Computed values

We ran DFT-HSE06 on a neutral vacancy on the zirconium sublattice (3-fold site) in InZr4N3 in #194 (48-atom cell) and found that its electronic density of states near the Fermi level (within about 0.4 eV) is 0.267 states/eV per atom. When GaInSSe in #31 is calculated with DFT (LDA) (remark: without LO-TO splitting), the highest optical phonon frequency at Γ is 349 cm-1. We ran r²SCAN+D3(BJ)-ATM on antimony replacing selenium in Hg2CdS2Se in #5 (1 in 4) and found that its calculated HOMO-LUMO energy gap ΔEHL is 0.127 eV. We ran DFT-HSE06 on aluminum replacing germanium (site 3 of 3) in SnGe3 in #166 (4.17% Al) and found that its electronic density of states near the Fermi level (within about 0.4 eV) is 0.102 states/eV per atom. We ran DFT-PBEsol on tantalum replacing manganese in τ-AlMn in #123 (1 in 16) and found that its substitutional energy is 0.85 eV. When Sb substituting for Se (site 1 of 4) in HfSn3Se8 in P-1 (1 in 16) is calculated with vdW-DF-cx (remark: doubtful: it includes the strain energy of another functional's geometry), the substitutional energy is 1.41 eV. We ran DFT-r2SCAN on a neutral nickel antisite on the cobalt site in NiCo in #164 (36-atom cell) and found that its average outward movement of the atoms coordinating the defect site is 0.000 Å and its largest displacement magnitude among host-lattice atoms is 0.008 Å. We ran WC on CdK2Cs2As2 in #166 and found that its hole eff. mass (directional harmonic avg.) is 1.205 m_0. We ran DFT-HSE06 on InLuTe2 in #8 and found that its average volume per atom is 33.6 Å3/atom. When the (010) surface of Y6Au5Sn in Cmmm (22.8 Å film) is calculated with DFT-HSE06, the calculated electronic band gap is 0.00 eV. We ran r²SCAN+rVV10 on the (100) surface of CsHO in Pnma (8.8 Å film) and found that its ionisation energy is 3.79 eV. When a (10-10)-oriented surface of CrZrGe in #189 (17.5 Å film) is calculated with DFT-HSE06 (remark: doubtful), the workfunction is 3.70 eV. When a neutral vacancy on the copper sublattice in In7Cu3 in #229 (40-atom cell, Cu-rich) is calculated with DFT-r2SCAN, the energy of formation is 0.03 eV. When the (110) surface of NbRh2Al3 in P4/mmm (8.3 Å film) is calculated with HSEsol+SOC, the electronic density of states near the Fermi level (within about 0.2 eV) is 0.474 states/eV per atom. When TiPdTe4 in P-3m1 is calculated with DFT-HSE06, the electronic density of states near the Fermi level (within about 0.4 eV) is 0.416 states/eV per atom. We ran AM05 on a neutral vacancy on the indium sublattice in In2Ag2GeO6 in #12 (33-atom cell) (remark: doubtful: the moment doesn't fit the electron count, so bands are partly filled on this k-mesh) and found that its net spin magnetisation per cell is 0.878 Bohr magnetons and its largest on-site spin moment is 0.157 Bohr magnetons. We ran DFT-HSE06 on magnesium replacing zinc in chalcopyrite ZnSiAs2 (1 in 10) and found that its substitutional energy is -0.37 eV. We ran DFT-r2SCAN on a neutral vacancy on the vanadium sublattice (site 2 of 2) in MnV5Si2 in #115 (32-atom cell) and found that its average outward movement of the atoms coordinating the defect site is 0.004 Å and its largest displacement magnitude among host-lattice atoms is 0.157 Å. We ran DFT-HSE06 on Pd substituting for Bi (5-fold site) in HP-Bi2O3 in P31c (6.25% Pd) and found that its calculated largest energy gap near the Fermi level is 1.984 eV, its calculated HOMO-LUMO energy gap ΔEHL is 1.984 eV, its net spin magnetisation per cell is 1 Bohr magnetons and its largest on-site spin moment is 0.520 Bohr magnetons. Measurements on undoped Bi2O3 (cubic) find a band gap of 2.9 eV (300 K, approximate). When GaAl3In6P10 in #6 is calculated with DFT-r2SCAN, the hole eff. mass (directional harmonic avg.) is 0.258 m_0 and the mixing energy relative to In3Al2P5 and In3Ga2P5 in the R3m structure is 0.282 meV/atom. When iodine replacing selenium (site 3 of 5) in Sn4HfSe10 in #164 (1 in 30) is calculated with r²SCAN+D3(BJ), the unit-cell parameter a is 3.822 Å, the c is 31.49 Å, the doped-site bond distance d_avg, averaged over the 3 nearest neighbours is 3.061 Å and the change in cell volume per atom is 1.708 %. When Ni4ZrSc2Si4 in #71 is calculated with MACE-MPA-0 (machine-learned potential), the enthalpy of formation is -0.86 eV per atom. When a (11-20)-oriented surface of VTa3N4 in #187 (4.3 Å film) is calculated with r²SCAN+D3(BJ), the workfunction is 4.11 eV. When the neutral strontium self-interstitial in Mo2CaSrO8 in #119 (36-atom cell) is calculated with DFT-r2SCAN (remark: doubtful), the largest on-site spin moment is 0.474 Bohr magnetons.